Simulation summary

When Al2Ga2P2AsSb (space group #25) is calculated with PBEsol+D3(BJ)-ATM+SOC, the volume is 22.3 Å³ per atom.